RPBE ΔSCF on r2SCAN+rVV10 geometries run on bare Ru(0001) slab, N atom (bonded to 2 C, and to Ru of the surface) of intact adsorbed pyridine, adsorption density 0.99 nm⁻² (remark: not checked against measurements) finished: core-level N 1s binding-energy shift (relative to N bonded to 2 C in gaseous pyridine, after adding the adsorbate-free surface's work function) = -1.50 eV
r2SCAN ΔSCF on r2SCAN+rVV10 geometries run on (101) face of alpha-cristobalite SiO₂ carrying 4.9 hydroxyls per square nanometre as single silanols, N atom (in C9H16HfN2; bonded to 2 C and Hf) of the adsorbed product of the step O-Hf(C5H5)(NMe2)2* + H → O-Hf(C5H5)(NMe2)(NMeCH2)* + H2 (earlier: HfCp(NMe2)3 binds at O-H and loses NMe2 as HNMe2), adsorption density 0.61 nm⁻² (remark: not checked against measurements; the product may have lower forms) finished: N 1s core-level shift relative to N bonded to 2 C and one Hf in gas-phase CpHf(NMe2)3 = 0.99 eV, initial-state N 1s CLS (ref.: N bonded to 2 C and Hf in gas-phase HfCp(NMe2)3) = 1.66 eV, final-state contribution to the N 1s core-level shift relative to N bonded to 2 C and Hf in gas-phase HfCp(NMe2)3 = -0.67 eV
r2SCAN ΔSCF on r2SCAN+rVV10 geometries run on bare (101̄0) face of AlN, N atom (in C2H6N; bonded to 2 C, and to Al of the surface) of reacted SiMe2(NMe2)2 (split into C4H12NSi (on Al and N) and C2H6N (on Al)), adsorption density 1.08 nm⁻² (remark: not checked against measurements; other products may be lower) finished: ΔBE(N 1s) relative to N bonded to 2 C and 1 Si in Me2Si(NMe2)2(g) = -1.23 eV, initial-state component of the N 1s chemical shift with respect to N with one Si and 2 C neighbours in bis(dimethylamino)dimethylsilane vapour = 0.04 eV, final-state contribution to the N 1s binding-energy shift relative to N bonded to 2 C and Si in gas-phase SiMe2(NMe2)2 = -1.27 eV
r2SCAN ΔSCF on HSE06 geometries run on Si3N4 on Si(001), N atom (bonded to 1 H at 1.02 Å and 3 Si at 1.79 to 1.88 Å; bonded to the added H; 2.0 Å into the amorphous Si3N4 from the interface) at interstitial H (charge +1; 1.5 Å into the amorphous Si3N4 from the interface) in a stack (remark: atoms' shifts narrowly missed their lab check; one small model of the interface) finished: N 1s CLS vs. mean BE inside defect-free a-Si₃N₄ = 2.30 eV
HSE06 ΔSCF on r2SCAN+rVV10 geometries run on clean Si(100)-p(2×2) with buckled dimers, N atom (bonded to 2 C and Zr, and to Si of the surface; one of 2 alike) of intact adsorbed Zr(NMe2)4, adsorption density 0.85 nm⁻² (remark: not checked against measurements) finished: N 1s XPS chemical shift referenced to nitrogen bonded to 2 C and Zr in gaseous tetrakis(dimethylamido)zirconium(IV) = 1.41 eV
r2SCAN ΔSCF on r2SCAN+rVV10 geometries run on bare Ir(111) slab, N atom (bonded to 2 H and C, and to Ir of the surface) of intact adsorbed aniline, adsorption density 0.98 nm⁻² (remark: not checked against measurements) finished: core-level N 1s binding-energy shift (relative to N bonded to 2 H and C in gaseous aniline, after adding the adsorbate-free surface's work function) = 0.60 eV, initial-state part of the N 1s shift (relative to N bonded to 2 H and C in gaseous aniline, after adding the adsorbate-free surface's work function) = 3.52 eV, final-state (screening) part of the N 1s shift (relative to N bonded to 2 H and C in gaseous aniline, after adding the adsorbate-free surface's work function) = -2.92 eV
r2SCAN ΔSCF on r2SCAN+rVV10 geometries run on bare α-Al2O3(0001), N atom (bonded to 2 C, and to Al of the surface) of intact adsorbed pyridine, coverage 0.73 per nm² (remark: not checked against measurements; less sure, as electrons probably drifted into a level that the hole pulls down) finished: core-level N 1s binding-energy shift (relative to N bonded to 2 C in gaseous pyridine) = 1.41 eV, final-state (screening) part of the N 1s shift (relative to N bonded to 2 C in gaseous pyridine) = -0.95 eV
r2SCAN ΔSCF run on wurtzite GaN (No. 186), pair made of As incorporated on the N sublattice and As incorporated on the N sublattice (As_N–As_N), charge 0, atom: N with 4 Ga at 1.91 to 1.95 Å, 3.4 Å from the defect (remark: such values missed their lab check) finished: EB(N 1s) − EB(N 1s, perfect crystal) = -0.12 eV, initial-state N 1s binding-energy shift with respect to the pristine crystal = -0.10 eV, final-state contribution to the N 1s core-level shift relative to the perfect crystal = -0.02 eV
PBEsol ΔSCF on r2SCAN+rVV10 geometries run on bare (100) face of TiN, N atom (in C9H24HfN3; bonded to 2 C and Hf) of the adsorbed product of the step Hf(NEtMe)4 → Hf(NEtMe)3* + NEtMe*, adsorption density 0.86 nm⁻² (remark: not checked against measurements; the product may have lower forms; the hole is probably overscreened in this small cell) finished: core-level N 1s binding-energy shift (relative to N bonded to 2 C and Hf in gaseous Hf(NEtMe)4, after adding the adsorbate-free surface's work function) = -0.94 eV
HSE06 ΔSCF run on GaN(0001) with an overlayer of Al₂O₃, N atom (bonded to 1 Al at 1.83 Å and 3 Ga at 1.93 to 1.96 Å; 1.1 Å into the GaN from the interface at the N face (000-1) of GaN) in a stack (remark: atoms' shifts narrowly missed their lab check; one small model of the interface; the glass has partly ordered) finished: N 1s binding energy shift relative to the average inside the GaN layer = -0.03 eV
HSE06 ΔSCF on r2SCAN+rVV10 geometries run on bare monoclinic-phase ZrO₂ (1̄11) substrate, N atom (bonded to 2 H and C, and to Zr of the surface; donating an H bond to O) of intact adsorbed aniline, adsorption density 0.75 nm⁻² (remark: not checked against measurements) finished: N 1s core-level shift (CLS) referenced to N bonded to 2 H and C in a free aniline molecule = 0.07 eV
HSE06 ΔSCF on r2SCAN+rVV10 geometries run on am-HfO₂ with a surface OH concentration of 6.7 per nm², N atom (bonded to 2 C and Hf) of intact adsorbed HfCp(NMe2)3, adsorption density 0.84 nm⁻² (remark: not checked against measurements; one small patch, and a learned potential made the glass; at best metastable, as a reacted form is lower; a bond of the surface opens) finished: N 1s core-level shift relative to N bonded to 2 C and one Hf in gas-phase CpHf(NMe2)3 = -0.68 eV
r2SCAN ΔSCF run on metal-insulator-metal stack of monoclinic (010) HfO₂ with (001) TiN electrodes and an additional oxygen dose of 3.7 × 10¹⁴ atoms/cm², N atom (bonded to 4 Ti at 1.94 to 2.32 Å and 1 La at 2.34 Å; bonded to the added La; in the electrode's outer plane) at La on Ti's site (0.5 Å outside the electrode's outer plane) in a stack (remark: atoms' shifts narrowly missed their lab check; one small model of the interface) finished: N 1s binding energy shift with respect to the same atom without the defect = -0.53 eV
RPBE ΔSCF on r2SCAN+rVV10 geometries run on bare W(110) slab, N atom (in C2H6N; bonded to 2 C, and to 2 W of the surface; one of 2 alike) of reacted Sn(NMe2)4 (split into C4H12N2Sn (on W) and 2 × C2H6N (on W)), adsorption density 0.88 nm⁻² (remark: not checked against measurements; other products may be lower) finished: N 1s binding energy shift with respect to N bound to 2 C and one Sn in gas-phase TDMASn after adding the work function of the adsorbate-free surface = -0.01 eV
r2SCAN ΔSCF on r2SCAN+rVV10 geometries run on p(2×1)-O/Mo(110) (0.5 ML, threefold hollow), N atom (in C2H6N; bonded to 2 C, and to 2 Mo of the surface) of the adsorbed product of the step SiMe3(NMe2) → SiMe3* + NMe2*, adsorption density 0.89 nm⁻² (remark: not checked against measurements; the product may have lower forms) finished: N 1s binding energy plus the adsorbate-free surface's work function, minus the 1s binding energy of N bonded to 2 C and one Si in gas-phase Me3SiNMe2 = -0.44 eV, initial-state contribution to ΔEB(N 1s), referred to the vacuum level by adding the adsorbate-free slab's work function, relative to the N site with one Si and 2 C neighbors in (CH3)3SiN(CH3)2(g) = 2.55 eV, final-state contribution to the N 1s core-level shift relative to N bonded to 2 C and Si in gas-phase SiMe3(NMe2) (work function of the adsorbate-free surface added) = -2.99 eV
PBEsol ΔSCF on r2SCAN+rVV10 geometries run on (0001) surface of β-Si₃N₄ with NH₂ and NH coverages of 6.0 and 6.0 nm⁻², N atom (in C2H11AlHfN3; bonded to H, Al and Hf; donating an H bond to N) of the adsorbed product of the step Hf-N-H* + AlMe3 → Hf-N-AlMe2* + CH4 (earlier: HfCl4 binds at N-H and loses Cl as HCl, then NH3 replaces the grafted group's Cl with NH2, releasing HCl (three times)), adsorption density 0.67 nm⁻² (remark: not checked against measurements; the product may have lower forms) finished: shift in N 1s core ionisation energy relative to nitrogen attached to 3 H in NH₃ gas = -5.99 eV
PBEsol ΔSCF on r2SCAN+rVV10 geometries run on bare NiSi(010), in the setting Pnma, whose b is the shortest axis, N atom (bonded to N, and to Si and Ni of the surface) of intact adsorbed N2O, coverage 0.89 per nm² (remark: not checked against measurements; the thin slab distorts; the surface is metastable, as it has a lower form; at best metastable, as a reacted form is lower; a bond of the surface opens) finished: change in N 1s binding energy from that of N bonded to N in N₂O vapour, after adding the surface's pre-adsorption work function = -5.76 eV
RPBE ΔSCF on r2SCAN+rVV10 geometries run on bare Cu(111) slab, N atom (bonded to 2 H and C, and to Cu of the surface) of intact adsorbed aniline, adsorption density 1.14 nm⁻² (remark: not checked against measurements) finished: core-level N 1s binding-energy shift (relative to N bonded to 2 H and C in gaseous aniline, after adding the adsorbate-free surface's work function) = -0.39 eV
r2SCAN ΔSCF run on bixbyite In2O3 (Ia-3), N on O's site next to Si on In's site, charge 0, on the In site with 6 O at 2.13 to 2.23 Å, atom: N with 1 Si at 1.72 Å and 3 In at 2.20 to 2.22 Å, part of the defect (remark: such values missed their lab check) finished: N 1s binding energy minus that of nitrogen substituting for oxygen in charge state -1 = 0.75 eV, initial-state contribution to the N 1s core-level shift relative to substitutional N on the O site in charge state -1 = 0.38 eV, final-state component of the N 1s CLS (vs. N_O with q = -1) = 0.37 eV
PBEsol ΔSCF on r2SCAN+rVV10 geometries run on pristine (001) facet of C54-type TiSi₂, N atom (bonded to 2 H and N) of intact adsorbed N2H4, adsorption density 0.64 nm⁻² (remark: not checked against measurements; the thin slab distorts; the surface is metastable, as it has a lower form) finished: N 1s core-level shift relative to N bonded to 2 H and one N in gas-phase N₂H₄ after adding the work function of the adsorbate-free surface = -2.11 eV
HSE06 ΔSCF on r2SCAN geometries run on c-BN, C incorporated on the N sublattice (C_N), charge -1, atom: N with 4 B at 1.54 to 1.59 Å, 2.6 Å from the defect (remark: such values missed their lab check) finished: EB(N 1s) − EB(N 1s, perfect crystal) = -0.84 eV
HSE06 ΔSCF on r2SCAN geometries run on InGaZnO₄ (No. 10), pair made of N incorporated on the O sublattice and a Ga antisite on the Zn site (N_O–Ga_Zn), Ga and Zn ordered in rows, charge 0, on the O site with 2 Ga at 1.89 to 1.90 Å and 2 Zn at 1.99 to 2.34 Å, atom: N with 3 Ga at 1.89 to 2.00 Å and 1 Zn at 1.96 Å, part of the defect (remark: such values missed their lab check) finished: N 1s binding energy minus that of nitrogen substituting for oxygen in charge state -1 = 0.97 eV
r2SCAN ΔSCF on r2SCAN+rVV10 geometries run on bare (110) face of NiAl, N atom (bonded to O, and to 2 Ni and Al of the surface) of intact adsorbed NO, adsorption density 1.08 nm⁻² (remark: not checked against measurements) finished: N 1s CLS relative to N coordinated to 3 H in an isolated NH₃ molecule, with the pre-adsorption surface work function added = -2.24 eV, initial-state N 1s binding energy shift (vs. N bound to 3 H in gaseous NH₃, work function of the adsorbate-free surface added) = 3.39 eV, screening contribution ΔE_scr to the N 1s XPS shift from N with 3 H nearest neighbours in NH₃ vapour, after adding the surface's pre-adsorption work function = -5.63 eV
r2SCAN ΔSCF run on rutile GeO₂, pair made of the O vacancy and N incorporated on the O sublattice (V_O–N_O), charge -1, atom: N with 3 Ge at 1.80 to 1.85 Å, part of the defect (remark: such values missed their lab check) finished: N 1s binding energy minus that of nitrogen substituting for oxygen in charge state -1 = 0.37 eV, initial-state contribution to the N 1s core-level shift relative to substitutional N on the O site in charge state -1 = 0.55 eV, final-state component of the N 1s CLS (vs. N_O with q = -1) = -0.18 eV
r2SCAN ΔSCF run on 2H-WS2 (P63/mmc), C on S's site next to N on S's site, 2H polytype, at the measured lattice, charge -1, atom: N with 1 C at 1.68 Å and 3 W at 2.04 Å, part of the defect (remark: such values missed their lab check) finished: N 1s binding energy minus that of nitrogen substituting for sulfur in charge state -1 = 1.28 eV, initial-state contribution to the N 1s core-level shift relative to substitutional N on the S site in charge state -1 = 1.11 eV, final-state component of the N 1s CLS (vs. N_S with q = -1) = 0.17 eV